Computed values

Compound; System; Functional; Remark; Hirshfeld moment of Ca [μB]; Net spin moment [μB]
one Ca atom on free-standing monolayer 1H-WS2 with O in place of one S of the upper face; where it lands from above; r2SCAN+rVV10; the spin state depends on the k-mesh; 0.48; 2